crystal; case; method; remark; relaxation energy (charge +3, from the geometry of charge +2) [eV]; Huang Rhys factor (charge +3, from the geometry of charge +2); effective phonon energy (charge +3, along the +3/+2 configuration coordinate) [meV]; relaxation energy (charge +2, from the geometry of charge +3) [eV]; Huang Rhys factor (charge +2, from the geometry of charge +3); effective phonon energy (charge +2, along the +3/+2 configuration coordinate) [meV]
monoclinic HfO2; Ag interstitial defect, total spin moment of 0 μB in the +3 charge state and 1 μB in the +2 charge state; HSE; such values missed their lab check; 1.05; 22; 42; 1.20; 26; 40